crystal & symmetry & functional & largest spin moment within a sphere [μB] \\
\hline
tetragonal CoRu3Al4 & I4/mmm, tetragonal & r2SCAN meta-GGA & 0.73 \\